Computed values

Compound  Space group  System  Theory  Remark  Result
Al(EtCp)I2 adsorbed on Al-terminated Ni2Al3(10-11)  -  -  rev-vdW-DF2  this method missed its lab check on binding energies; an adsorbate's ring lies on the surface, and has nearly left its metal; some starts fell apart, so it may be short-lived  harmonic free energy of adsorption at 10 Pa and 200 °C -1.54 eV; harmonic free energy of adsorption at 10 Pa and 300 °C -1.24 eV; harmonic free energy of adsorption at 10 Pa and 400 °C -0.95 eV
3C-gallium phosphide  -  antisite Ga on the P sublattice, M_tot = 3 μ_B at q = +1, M_tot = 2 μ_B at q = 0  HSE06 + one-dimensional multiphonon theory  the spin is unsure; such values missed their lab check badly, and real capture can be far faster  hole capture cross section by direct multiphonon emission at 300 K for the defect in charge state 0 1.4e-14 cm²; hole capture cross section by direct multiphonon emission at 150 K for the defect in charge state 0 1.2e-14 cm²; hole capture cross section by direct multiphonon emission at 450 K for the defect in charge state 0 1.4e-14 cm²; nonradiative hole capture coefficient at 300 K, direct multiphonon emission, for a centre initially in charge state 0 2e-07 cm³/s; activation energy of the hole capture cross section near 300 K for charge state 0 0.00 eV
oxygen vacancy with an added hydrogen atom near the interface of monoclinic HfO2(001) deposited on amorphous SiO2  -  0.2 Å inside the m-HfO2 layer, measured from interface 1  HSE06  one site in one model; the defect moves or rebonds away from this site; the passivant doesn't stay bonded at the defect; includes a wider rearrangement of the stack; its depth differs with its charge; not checked against measurements  binding energy (positive if bound) relative to interstitial H 3.2 Å into the amorphous SiO2 (Fermi level at the VBM of monoclinic HfO2) -0.89 eV; binding energy (positive if bound) relative to interstitial H 3.2 Å into the amorphous SiO2 (Fermi level at mid-gap of monoclinic HfO2) -0.89 eV
rupture of the Hf-O bond in Hf(OH)3-OY(OH)2(H2O), a doped or mixed HfO2 cluster model, by HCl (aq)  -  extra explicit H2O: 3, etchant: 1 mol/L, preassociated, pathway: metal binds incoming ligand first  PBE0-D3(BJ)/SMD//B3LYP-D4  this method missed its lab check; the metal has fewer neighbors than in many solids, so may react far more easily than its film; the metal may hold too few waters; ωB97M-V's barriers on metals are below measured ones; forms with a further bridge, which can be much lower, were left out  common logarithm of the transition-state theory (TST) rate per bond per second with 1 molar pre-associated etchant at 25 °C 2.9
the aqueous conversion of [Cd(C2H3O2)2(H2O)3] (distorted octahedral, singlet, ligand bound by 3 carboxyl O) to [Cd(C2H3O2)2(H2O)4] (octahedral, singlet, ligand bound by 2 carboxyl O)  -  balanced by liquid water; ligand, in any protonation state: acetate  r2SCAN-D4/SMD//B3LYP-D4 with no outer waters  not checked against measurements  standard Gibbs energy change at 25 °C 5.7 kJ mol⁻¹
hafnium oxide  Pca21, no. 29  interstitial H paired with C substituting for O, charge 0, spin 1/2, on the O site with 3 Hf at a mean 2.10 Å, about C1 symmetry, nucleus: O with 3 Hf at 2.03 to 2.18 Å, 2.78 Å from the atom with the most spin  HSE06  this charge is never the stable one; the electron may be partly the host's own  ¹⁷O A-tensor eigenvalue of smallest magnitude -5.13 MHz; principal component of A(¹⁷O) with the second-largest magnitude -5.34 MHz; oxygen-17 hyperfine interaction tensor eigenvalue farthest from zero -23.5 MHz; core-polarization contribution to the ¹⁷O isotropic hyperfine coupling constant 4.84 MHz
amorphous In-Ga-Zn-O (In:Ga:Zn = 2:1:2)  -  O atom (bonded to 1 In, 1 Ga and 1 Zn; 2.26 Å from the defect) at an O vacancy (charge +2; the missing O was bonded to 2 In, 1 Ga and 1 Zn; nearest metals Ga at 2.1 Å, Zn at 2.4 Å, In at 2.4 Å, In at 2.7 Å and Ga at 3.0 Å)  r2SCAN  not checked against measurements; a learned potential made the glass; includes a lasting rearrangement of the glass; without the cell's charged background, about 0.2 eV higher per unit of positive charge; with the core hole its sign may differ  initial-state O 1s core-level binding energy shift relative to the O average in the defect-free film 0.39 eV; initial-state O 1s core-level shift (CLS) from the same atom's binding energy in the pristine structure 0.36 eV
amorphous In-Ga-Zn oxide (In:Ga:Zn = 1:1:2)  -  O atom (neighbours Ga at 1.94 Å (which has 4 O), Zn at 2.00 Å (4 O), Zn at 2.02 Å (3 O), Zn at 2.04 Å (4 O); 2.5 Å from the defect) at an O vacancy (charge 0; the missing O was bonded to 2 In and 2 Zn; nearest metals Zn at 1.6 Å, In at 1.9 Å, In at 2.4 Å, Zn at 2.6 Å and Ga at 3.3 Å)  r2SCAN with a full core hole  such values missed their lab check; a learned potential made the glass  O K-edge XANES onset shift (same atom, with defect minus without) -0.19 eV; O K-edge XAS spectral centroid relative to that of the same atom in the absence of the defect -0.16 eV
wurtzite aluminum nitride  P63mc, no. 186  Zr substituting for Al paired with Zn substituting for Al, in the q = 0 charge state  r2SCAN  such values missed their lab check  initial-state N 1s core-level shift ΔEB with respect to the perfect crystal for the atom at 1.3 Å from the defect centre 0.10 eV; initial-state N 1s core-level shift ΔEB with respect to the perfect crystal for the atom at 2.2 Å from the defect centre 0.18 eV; initial-state N 1s core-level shift (CLS) in binding energy vs. pristine bulk, mean over 2 atoms 2.5 Å from the defect centre -0.40 eV; initial-state N 1s core-level shift (CLS) in binding energy vs. pristine bulk, mean over 2 atoms 3.2 Å from the defect centre 0.32 eV; initial-state N 1s core-level shift ΔEB with respect to the perfect crystal for the atom at 3.4 Å from the defect centre -0.42 eV; initial-state N 1s core-level shift ΔEB with respect to the perfect crystal for the atom at 4.3 Å from the defect centre 0.52 eV
4H-silicon carbide  -  O substituting for C paired with O substituting for C, 4H polytype, charge -1, C1 symmetry, local vibrational mode: the only one found about its light atoms, in a phonon gap  r2SCAN  -  kinetic energy distribution (KED) fraction for one silicon atom 1.93 Å from the defect's oxygen 0.02
clean Si(111)(2×2), adatom–rest-atom model  -  surface Si atom (bonded to 3 Si, and to C of the adsorbate; 1.2 Å below the adsorbate-free surface's top heavy atom) beside reacted acetic acid (inserted into a surface Si-Si bond), surface coverage 0.65 nm⁻²  HSE06 ΔSCF on r2SCAN+rVV10 geometries  the real surface's full reconstruction is left out; other products may be lower  EB(Si 2p3/2) (adsorbate-free surface E_vac = 0, calibrated to one experimental line) 104.25 eV; XPS chemical shift of Si 2p3/2 from the substrate component 0.15 eV
alpha-quartz germanium dioxide  -  interstitial H paired with a vacancy on the O sublattice, charge -1, C2 symmetry, local vibrational mode: the highest of 4, mainly a stretch of O-H  r2SCAN  the structure may be metastable in r2SCAN  harm. freq. 3681 cm^-1; wavenumber ν̃ in the harmonic approximation for ²H on the defect's H site 2677 cm^-1; ω_harm (¹⁶O→¹⁸O, one O at 0.97 Å from defect H) 3669 cm^-1